Simulation summary

## Ca5ZnO6 (P-3m1)
HSE06@PBE results
calculated minimum direct band gap: 5.247 eV

## Pt₃Rh (Cmmm, orthorhombic)
revPBE results
DOS within ~0.2 eV of EF: 1.820 states/eV per atom

## Cu₃Cl₂Br (I4/mmm, tetragonal)
GFN1-xTB (tight binding) results
elastic stiffness coefficient c13: 53.77 GPa
elastic stiffness coefficient c33: 126.5 GPa
elastic stiffness coefficient c44: 17.81 GPa
ν (Hill average): 0.359
aggregate compressional wave velocity VP: 4.543 km/s
vt (polycrystal): 2.128 km/s

## NaAgO (I4/mmm, tetragonal)
DFT (PBE) results
electron band mass: 0.54 m0

## monoclinic WO₃ (P2₁/c, monoclinic), -1% isotropic strain within the (001) plane
DFT (PBEsol) results
remark: doubtful
orientationally averaged effective hole mass (harmonic average): 1.777 m0

## ordered Ge₀.₇₅Si₀.₂₅O₂ (C2, monoclinic), +1.6% biaxial (010) strain at constant perpendicular cell length
DFT (PBE) results
average nearest-neighbor distance: 1.709 Å
smallest first-neighbour distance of silicon: 1.635 Å
longest Si–neighbour distance in the first coordination sphere: 1.638 Å

## CaAgO₂ (Cmme, orthorhombic), uniaxially strained by -1.2% along [001]
MACE-MPA-0 (machine-learned potential) results
strain energy per atom: 0.629 meV/atom
axial stress under uniaxial loading (tensile positive): -1.220 GPa

## Co (Fm3̄m, cubic), antiferromagnetic order between adjacent (111) planes
DFT-LDA results
remark: doubtful: it includes the strain energy of another functional's geometry
energy relative to the ferromagnetically initialized state: 39.63 meV per Co atom